Simulation summary

B3LYP-D4/C-PCM with no outer waters gives [WOF₄(OH)]²⁻ in aqueous solution (octahedral, doublet) a shortest bond length from W to F of 1.991 Å, a longest bond length from W to F of 2.043 Å, a bond length from W to oxo of 1.746 Å and a bond length from W to hydroxide of 1.994 Å.